First-principles data

crystal	space group	case	theory	remark	result
FrK2NbO4	I-42m, tetragonal	(1 0 0) slab, 16.2 Å thick	HISS	-	theoretical minimum direct band gap 5.014 eV
V3S2	I4/mmm, tetragonal	-	rev-vdW-DF2	-	near-Fermi-level density of states (DOS, window half-width ≈ 0.2 eV) 0.700 states/eV per atom
Mg3S2Se	Immm, orthorhombic	(0 1 0) slab, 10.6 Å thick	r²SCAN+D4	-	electron affinity (EA) 2.5 eV
ScZnGaAl	Pmmm, orthorhombic	neutral Al_Ga center, 32-atom host supercell, chemical potentials taken from the elemental phases	r²SCAN+SOC	doubtful: it includes the strain energy of another functional's geometry	formation enthalpy 0.1 eV
ZrHf2Se	Cmcm, orthorhombic	-	DFT-PBEsol	-	near-Fermi-level density of states (DOS, window half-width ≈ 0.4 eV) 0.617 states/eV per atom; Voigt–Reuss–Hill shear modulus 58.48 GPa; polycrystalline Young's modulus (Hill) 152.5 GPa; maximum phonon frequency at Γ (simulation cell) 214.7 cm^-1; Poisson's ratio (Voigt–Reuss–Hill average) 0.304; longitudinal wave velocity of the polycrystalline aggregate 4.317 km/s
Mg13Ag2	P-1	-	HSE03	-	near-Fermi-level density of states (DOS, window half-width ≈ 0.4 eV) 0.325 states/eV per atom
WMoCuAl5	P4/mmm, tetragonal	Hf_W center, 1 out of 4	DFT-r2SCAN	-	near-Fermi-level density of states (DOS, window half-width ≈ 0.4 eV) 0.252 states/eV per atom
FeRuRh8Ni2	Cm	-	MS-PBEl	-	near-Fermi-level density of states (DOS, window half-width ≈ 0.4 eV) 1.256 states/eV per atom; spin polarisation in the vicinity of the Fermi level -0.55 %; maximum spin magnetic moment on a single atom 3.241 μB
CdCl2	R-3m	sheet, 1 layer	DFT-r2SCAN	-	electron affinity (EA) 3.7 eV
CaIr2SiGe	P4/nmm, tetragonal	(1 0 0) slab, 8.3 Å thick	MACE-MPA-0 (machine-learned potential)	-	surface energy 1.2 J/m²
BaRhCu2	R-3m, rhombohedral	-	DFT-HSE06	doubtful: it includes the strain energy of another functional's geometry	ΔHf -0.1 eV per atom
HfAu5	Cmmm, orthorhombic	(1 0 0) slab, 13.0 Å thick	TASK	doubtful	near-Fermi-level density of states (DOS, window half-width ≈ 0.2 eV) 0.376 states/eV per atom
In5AlAs3Sb3	Pm, monoclinic	Zn_In center (site 4 of 5), 1 out of 10	DFT-r2SCAN	-	energy of substitution 0.6 eV
Ti3TaWC5	R3m	neutral Ti-on-Ta antisite, 40-atom cell, from the pure elements	DFT-HSE06	doubtful: it includes the strain energy of another functional's geometry	formation enthalpy -0.6 eV
MgPb3Sn2S6	P3m1, trigonal	P_S center (site 6 of 6), 1 out of 18	PET-OMat-S (machine-learned potential)	-	energy of substitution 1.6 eV
ordered Sn0.5Ge0.5S0.125Se0.875	Pm, monoclinic	-	rVV10	-	theoretical maximum gap around the Fermi energy 0.602 eV; theoretical HOMO-LUMO energy gap ΔEHL 0.602 eV
Al6NP4As	Pm, monoclinic	neutral V_Al center (site 2 of 6), 24-atom host supercell, chemical potentials taken from the elemental phases	DFT-r2SCAN	-	formation enthalpy 4.2 eV
TaMnRuGa	F-43m, cubic	-	DFT-r2SCAN	-	unit cell dimension a 6.071 angstrom
LaAgCu	C2/m	-	HSEsol	-	theoretical energy band gap 0.0 eV
BaMnS2O8	P321, trigonal	neutral V_O center (3-fold site), supercell size: 36 atoms	DFT-PBEsol	-	total magnetic moment per cell 15 μB; maximum spin magnetic moment on a single atom 4.271 μB
Sn6Te4Se	C2, monoclinic	-	DFT-PBEsol	-	near-Fermi-level density of states (DOS, window half-width ≈ 0.4 eV) 0.382 states/eV per atom
CrSi2-type NbGe2	-	neutral V_Ge center, 27-site supercell, μ_Ge at the Ge-rich limit	DFT-r2SCAN	-	formation enthalpy 1.6 eV
NbV2C	Cmcm	-	DFT-PBEsol	-	atomic volume 12 Å^3/atom
Mg2LaPd	Cmcm, orthorhombic	Cd_Mg center, 1 out of 12	PBEsol+SOC	-	energy of substitution -0.2 eV